Experiment gives unstrained ZnTiO3 (R-3) a band gap of 3.1 eV. According to rev-vdW-DF2, LiNbO3-type ZnTiO3 [R3c] (+3% biaxial strain in the (0001) plane, other dimensions held) has a theoretical lowest direct band-gap energy E_dir of 3.029 eV.
According to r2SCAN+SOC, CsIn₃Br₄ [Cmmm, orthorhombic] has a theoretical lowest direct band-gap energy E_dir of 2.049 eV.